Simulation summary

Crystal & Space group & Method & Remark & Energy of formation [eV per atom] \\
\hline
Co2RuHf3 & P-3m1 & r2SCAN meta-GGA & doubtful: it includes the strain energy of another functional's geometry & -0.57 \\
ordered Si0.25Ge0.75 & P3m1 & PET-OMAD-S (machine-learned potential) & - & 0.01 \\